Calculated properties

Task: estimate the r2SCAN result for the fcc Al Σ3(111)[1-10] symmetric tilt GB (coherent twin) with Ti solute (substitutional solute on the Al site, 2.89 atoms nm⁻²) (remark: the solute's site lies off the boundary plane).
Answer: minimum Ti-Al internuclear distance 2.80 Å and GB expansion along the plane normal, referenced to the clean GB -0.02 Å